Calculated properties

DFT-PBEsol predicts that ThCr2Si2-type SrCo2Si2 has a bulk modulus of 89 GPa, a modulus of elasticity in shear of 69 GPa and an elastic modulus (E) of 165 GPa.
r²SCAN+rVV10 gives Y2SnTe (001) (space group P4/mmm, no. 123) a γ_surf of 0.77 J/m².
DFT-r2SCAN gives Sc2Au (010) (space group Pnma, no. 62) a work function Φ of 3.63 eV.
r²SCAN+rVV10 predicts that the (11-20) surface of BaGaSiH (space group P3m1) has a γ_surf of 0.89 J/m².
DFT-r2SCAN predicts that Si on N's site in wurtzite AlN (space group P63mc) has a full width at half maximum of the defect emission at 300 K of 0.57 eV and a Huang–Rhys parameter S of the defect center of 8.6.
DFT-r2SCAN predicts that the (10-17) surface of Sr2CuO2Br (space group R-3m) has a γ_surf of 0.57 J/m².
DFT-r2SCAN gives Ba2AgO2Cl (10-14) (space group R-3m, no. 166) an IP of 4.10 eV.
r²SCAN+rVV10 gives hP12-tungsten diboride (space group P63/mmc, no. 194) a ΔEf of -0.34 eV atom⁻¹.